Simulation summary

Crystal	System	Method	Remark	Result
pristine (0001) facet of hexagonal-phase La$_{2}$O$_{3}$	surface O atom (bonded to O and 4 La; 2.2 Å below the adsorbate-free surface's top heavy atom) beside reacted ClF3 (split into ClF (on La) and 2 × F (on La)), coverage 0.83 per nm²	r²SCAN ΔSCF on r²SCAN+rVV10 geometries	its lab check passed, but had no case like this; the substrate's O line converged slowly; other products may be lower; a little less sure, as it converged slowly	core-level O 1s binding-energy shift (relative to the substrate's own line) 3.03 eV; final-state (screening) part of the O 1s shift (relative to the substrate's own line) 0.38 eV
In-Ga-Zn oxide (amorphous, 1:3:6 metal atomic ratio)	O atom (of those within 4 Å) whose 1s level changes most at an O vacancy holding one H (charge -1; with two electrons trapped on metals)	r²SCAN ΔSCF	not checked against measurements; a learned potential made the glass; without the cell's charged background, about 0.2 eV higher per unit of positive charge; some sites may ionize in a larger cell; some sites aren't minima in HSE06; some sites include a lasting rearrangement of the glass; most sites are probably less stable than at charge +1	core-level O 1s binding-energy shift (relative to its element's mean in the defect-free film, mean over 31 sites) -0.45 eV; core-level O 1s binding-energy shift (relative to its element's mean in the defect-free film, lowest of 31 sites) -1.27 eV; core-level O 1s binding-energy shift (relative to its element's mean in the defect-free film, highest of 31 sites) 0.18 eV; core-level O 1s binding-energy shift (relative to its element's mean in the defect-free film, mean over the 4 sites where it's bonded to 2 Ga and 1 Zn) 0.03 eV; core-level O 1s binding-energy shift (relative to its element's mean in the defect-free film, mean over the 6 sites where it's bonded to 1 Ga and 2 Zn) -0.47 eV; core-level O 1s binding-energy shift (relative to its element's mean in the defect-free film, mean over the 3 sites where it's bonded to 1 Ga and 3 Zn) -0.22 eV
HfO$_{2}$/SiO$_{2}$ on a (110)-oriented silicon substrate	O atom (bonded to 2 Si at 1.68 to 1.75 Å and 1 Hf at 2.20 Å; 4.4 Å from the defect's centre; 1.9 Å into the amorphous SiO2 from the SiO2/HfO2 interface nearest the channel's upper face) at an O vacancy (charge +2; 0.6 Å into the amorphous SiO2 from the SiO2/HfO2 interface nearest the channel's upper face) in a stack	r²SCAN ΔSCF on HSE06 geometries	atoms' shifts narrowly missed their lab check; one small model of the interface; includes a wider rearrangement of the stack; a final state kept from drawing electrons into an empty level	core-level O 1s binding-energy shift (relative to the same atom without the defect) 2.74 eV
SiO$_{2}$/Si(001) (model 2)	O atom (bonded to 2 Si at 1.62 to 1.64 Å with an angle of 133°; 2.6 Å from the defect's centre; 1.5 Å into the amorphous SiO2 from the interface) at interstitial H (charge 0; spin moment 1 μB; 0.1 Å into the Si from the interface) in a stack	HSE06 ΔSCF	atoms' shifts narrowly missed their lab check; one small model of the interface; the mean of any spin-split line	core-level O 1s binding-energy shift (relative to the same atom without the defect) 0.16 eV